CoMg₁₄O₁₆V [#47]; r2SCAN+U shifted to the HSE06 gap; calculated onset above band gap: 0.02 eV; onset of direct absorption at 10 per μm: 2.48 eV; direct absorption at 589 nm: 0.00 per μm; efficiency of an ideal solar cell 0.5 μm thick by direct absorption: 4.0 %
NiO₄STl [#11]; r2SCAN+U shifted to the HSE06 gap; calculated onset above band gap: 0.06 eV; onset of direct absorption at 10 per μm: 2.27 eV; direct absorption at 589 nm: 0.00 per μm; efficiency of an ideal solar cell 0.5 μm thick by direct absorption: 17.6 %